Ca3C3S (P1) / DFT-r2SCAN / Pugh's ratio B/G: 2.11 / longitudinal wave velocity: 6.53 km s⁻¹ / shear wave velocity: 3.52 km s⁻¹ / average sound speed v_avg: 3.93 km s⁻¹ / Debye temperature: 451 K / κ_L,min: 1.1 W/(m K)
Ca2Os2I (P63/mmc) / r2SCAN+rVV10 / C_abs/V of a small sphere in water (400–700 nm): 14 μm²/μm³ / C_abs/V of a small sphere in water (700–1350 nm): 6.8 μm²/μm³
Sm(NH2SO3)3·2H2O (P-1) / r2SCAN+rVV10 / bulk modulus B_0: 31 GPa
CaRuIrGa2 (P4/nmm) / DFT-r2SCAN / mass density: 8.69 g/cm^3
MnCo2Zn (P4/mmm) / DFT-r2SCAN / maximum spin moment within an atomic sphere: 2.94 μB
SrOsO4 (Pbcm) / DFT-r2SCAN / Sr-4d N(E_F) per eV per Sr atom: 0.027 / Os-5d N(E_F) per eV per Os atom: 0.58 / O-2p N(E_F) per eV per O atom: 0.15
U2Mn12P7 (P-6) / DFT-r2SCAN / U spin moment magnitude (with SOC): 2.04 μB / total spin magnetic moment with spin-orbit coupling: 2.97 μB per formula unit
Zr2Ni2Sn (P42/mnm) / DFT-r2SCAN / N(E_F): 0.54 per eV per atom